Calculated properties

Within r²SCAN, BaYF5 [P4/mmm, tetragonal] (-1.5% biaxial strain in the (001) plane) is found to have a lowest optical phonon at the zone centre (negative if imaginary) of 94.63 cm⁻¹, a mean electronic relative permittivity of 2.559, a long-wavelength refractive index (mean over directions) of 1.600 and a birefringence (extraordinary less ordinary index) of -0.022.

YInSTe [R3m, rhombohedral] was studied in GGA-PBEsol, where its lowest optical phonon at the zone centre (negative if imaginary) equals 58.79 cm⁻¹, its mean electronic relative permittivity equals 11.65, its lattice thermal conductivity along the c axis at 300 K equals 0.887 W/(m K) and its long-wavelength refractive index (mean over directions) equals 3.413.

Within r²SCAN, AgTlS [Pnma, orthorhombic] is found to have a lowest optical phonon at the zone centre (negative if imaginary) of 24.47 cm⁻¹.

CaAlGa3O7 [P1, triclinic] (+2% uniaxial strain along [010]) was studied in CHGNet 0.3.0 (machine-learned potential), where its lowest optical phonon at the zone centre (negative if imaginary) equals 77.51 cm⁻¹.

Within Stillinger-Weber (force field), ordered Cd0.4Hg0.6Te [R3m, rhombohedral] (-2% biaxial strain in the (0001) plane) is found to have a lowest optical phonon at the zone centre (negative if imaginary) of 23.51 cm⁻¹.

CoPd3 [Pm-3m] was studied in HSEsol, where its lowest optical phonon at the zone centre (negative if imaginary) equals 132.1 cm⁻¹.

ordered In0.5Ga0.25Al0.25N [I-4, tetragonal] was studied in GGA-PBEsol, where its lowest optical phonon at the zone centre (negative if imaginary) equals 142.0 cm⁻¹, its mean lattice thermal conductivity at 300 K equals 52.67 W/(m K), its lattice thermal conductivity across the c axis at 300 K equals 53.66 W/(m K), its lattice thermal conductivity along the c axis at 300 K equals 50.67 W/(m K) and its mean lattice thermal conductivity at 300 K with a single isotope of each element equals 53.38 W/(m K).

Ga6Se5S [P3m1, trigonal] (at 3 GPa) was studied in r2SCAN+D3(BJ), where its lowest optical phonon at the zone centre (negative if imaginary) equals 24.54 cm⁻¹.

Co2CrTe4 [P-42m, tetragonal] was studied in r2SCAN+rVV10 (remark: not the ground state; doubtful), where its lowest optical phonon at the zone centre (negative if imaginary) equals -391.6 cm⁻¹.

TiTaCo2Si2 [Amm2] (-3.6% biaxial strain in the (010) plane) was studied in r²SCAN, where its lowest optical phonon at the zone centre (negative if imaginary) equals 97.92 cm⁻¹.

Within MACE-MPA-0 (machine-learned potential), Ga2O3 [Pbcn, orthorhombic] (+1% biaxial strain in the (010) plane, other dimensions held) is found to have a lowest optical phonon at the zone centre (negative if imaginary) of 126.8 cm⁻¹.

Within rigid-ion Morse (force field), TiSiO4 [Pnc2, orthorhombic] (remark: doubtful: it relaxed to a cell whose proportions differ from the given one's by over 8%) is found to have a lowest optical phonon at the zone centre (negative if imaginary) of 166.6 cm⁻¹.

Within GGA-PBEsol, ZnV2O6 [Amm2, orthorhombic] is found to have a lowest optical phonon at the zone centre (negative if imaginary) of 47.44 cm⁻¹, a mean electronic relative permittivity of 4.115 and a long-wavelength refractive index (mean over directions) of 2.029.

CaMo2O5 [P21/m, monoclinic] (+3% biaxial strain in the (100) plane, other dimensions held) was studied in PET-MAD-S 1.6 (machine-learned potential), where its lowest optical phonon at the zone centre (negative if imaginary) equals 78.55 cm⁻¹.

RbCeS2 [R-3m, rhombohedral] was studied in r²SCAN, where its lowest optical phonon at the zone centre (negative if imaginary) equals 69.79 cm⁻¹.

VWAuPt [Pmmm, orthorhombic] (on the lattice of VWRhPt) was studied in GGA-PBEsol, where its lowest optical phonon at the zone centre (negative if imaginary) equals 100.8 cm⁻¹.

Within r²SCAN, Cu2ZnPbS2Se2 [Fmm2, orthorhombic] is found to have a lowest optical phonon at the zone centre (negative if imaginary) of 59.74 cm⁻¹.

Within r²SCAN, TiNbGaAl [Pmmm, orthorhombic] (-1% biaxial strain in the (100) plane) is found to have a lowest optical phonon at the zone centre (negative if imaginary) of 165.7 cm⁻¹.

ordered Sr2Cd0.5Hg0.5As2 [Cm, monoclinic] (-0.5% biaxial strain in the (001) plane) was studied in PET-OMat-S (machine-learned potential), where its lowest optical phonon at the zone centre (negative if imaginary) equals 45.39 cm⁻¹.

NaBiSe2 [R3m, rhombohedral] was studied in PET-OMAD-S (machine-learned potential), where its lowest optical phonon at the zone centre (negative if imaginary) equals 75.20 cm⁻¹.

Within GGA-PBEsol, GePb2Te3 [C2/m, monoclinic] (on the lattice of GeSn2Te3) is found to have a lowest optical phonon at the zone centre (negative if imaginary) of 54.55 cm⁻¹.

Within r2SCAN+D3(BJ), PdNb2S4Se2 [C2/m] (+0.5% uniaxial strain along [010]) is found to have a lowest optical phonon at the zone centre (negative if imaginary) of 78.60 cm⁻¹.

NaLiS [P4/nmm, tetragonal] was studied in GGA-PBEsol, where its lowest optical phonon at the zone centre (negative if imaginary) equals 138.6 cm⁻¹, its mean lattice thermal conductivity at 300 K equals 4.273 W/(m K), its lattice thermal conductivity across the c axis at 300 K equals 4.539 W/(m K), its lattice thermal conductivity along the c axis at 300 K equals 3.741 W/(m K) and its mean lattice thermal conductivity at 300 K with a single isotope of each element equals 4.363 W/(m K).

ordered Mg0.25Cd0.75Se0.25Te0.75 [Pmm2, orthorhombic] (+2% uniaxial strain along [010], other dimensions held) was studied in r²SCAN, where its lowest optical phonon at the zone centre (negative if imaginary) equals 34.21 cm⁻¹, its mean electronic relative permittivity equals 6.631 and its long-wavelength refractive index (mean over directions) equals 2.575.

Within r²SCAN, WH [P63/mmc] (-4.5% biaxial strain in the (0001) plane, other dimensions held) is found to have a lowest optical phonon at the zone centre (negative if imaginary) of 160.7 cm⁻¹.

Within PET-OMAD-S (machine-learned potential), ordered Ta1.5Nb0.5HfC3 [P3m1, trigonal] is found to have a lowest optical phonon at the zone centre (negative if imaginary) of 72.00 cm⁻¹.

TaMo2SiC4 [P3m1, trigonal] was studied in SevenNet-l3i5 (machine-learned potential) (remark: doubtful: it relaxed to a cell whose proportions differ from the given one's by over 8%), where its lowest optical phonon at the zone centre (negative if imaginary) equals 63.02 cm⁻¹.

Within PET-OMat-S (machine-learned potential), Hf2ZnN [Cmcm, orthorhombic] is found to have a lowest optical phonon at the zone centre (negative if imaginary) of 85.74 cm⁻¹.

Within PET-OMat-S (machine-learned potential), Rh2ZnIn [P4/mmm, tetragonal] is found to have a lowest optical phonon at the zone centre (negative if imaginary) of 123.1 cm⁻¹.

Within PET-OMat-S (machine-learned potential), In5NAs4 [Imm2] is found to have a lowest optical phonon at the zone centre (negative if imaginary) of 42.31 cm⁻¹.

Within MACE-MPA-0+D3(BJ) (machine-learned potential), SiH3Br [Cmc21, orthorhombic] (at 1 GPa) is found to have a lowest optical phonon at the zone centre (negative if imaginary) of 61.28 cm⁻¹.

Within SevenNet-l3i5 (machine-learned potential), SrCuF4 [I4/mcm] is found to have a lowest optical phonon at the zone centre (negative if imaginary) of 81.55 cm⁻¹.